Simulation summary

- Zr2NbC3 (space group Pnma): r²SCAN bulk modulus 257 GPa
- Fe5Ni6Si (space group C2/m): r²SCAN bulk modulus 193 GPa
- Y5AgTe4 (space group I4/m): r2SCAN+rVV10 bulk modulus 64 GPa
- Cd2SiS4 (space group I-4): r2SCAN+rVV10 bulk modulus 42 GPa
- La3AuO (space group Pm-3m): r2SCAN+rVV10 bulk modulus 80 GPa
- LiNi3O4 (space group Pm-3m): r2SCAN+U bulk modulus 197 GPa
- Ca2HgN (space group P63/mmc): r²SCAN bulk modulus 43 GPa
- ThOs4B4 (space group P42/n): r²SCAN bulk modulus 288 GPa
- La4AuCl3 (space group I4/mmm): r2SCAN+rVV10 bulk modulus 64 GPa
- orthorhombic Y2TiO5: r2SCAN+rVV10 bulk modulus 151 GPa
- ZnInON (space group Pca21): r2SCAN+rVV10 bulk modulus 141 GPa
- Ta3AsTe3 (space group P63/m): r²SCAN bulk modulus 82 GPa
- Ni2RhB (space group Pnma): r²SCAN bulk modulus 260 GPa
- Mg8CrPd40Sb7 (space group I4/mmm): r²SCAN bulk modulus 138 GPa
- SrGaSiH (space group P3m1): r2SCAN+rVV10 bulk modulus 58 GPa
- Pt5CdAs (space group P4/mmm): r²SCAN bulk modulus 205 GPa
- ThTa2O7 (space group C2/m): r²SCAN bulk modulus 187 GPa
- Ac5SnTe4 (space group I4/m): r²SCAN bulk modulus 52 GPa
- Ag3Sn2 (space group Pnma): r2SCAN+rVV10 bulk modulus 81 GPa
- IrAsSe (space group P213): r2SCAN+rVV10 bulk modulus 174 GPa
- GdSiBr (space group P-3m1): r2SCAN+rVV10 bulk modulus 37 GPa
- Ca3LaPd4 (space group P4/mmm): r²SCAN bulk modulus 61 GPa
- RuIr2 (space group P-3m1): r²SCAN bulk modulus 366 GPa
- HfZr2N3 (space group P-3m1): r2SCAN+rVV10 bulk modulus 273 GPa
- CaAl2Si2-type BaCd2As2: r²SCAN bulk modulus 50 GPa
- Mn4Ni15Ga (space group P4/mmm): r²SCAN bulk modulus 192 GPa
- Zn3BeS4 (space group R3m): r²SCAN bulk modulus 82 GPa
- Ba2HoCu2CoO7 (space group Pmmm): r2SCAN+U bulk modulus 121 GPa
- ScFe2SiC (space group Cmcm): r²SCAN bulk modulus 154 GPa
- Ba2HgO3 (space group R-3m): r²SCAN bulk modulus 61 GPa
- SrCaMgP2 (space group Cmc21): r2SCAN+rVV10 bulk modulus 50 GPa
- SbS (space group Pbcn): r2SCAN+D4 bulk modulus 21 GPa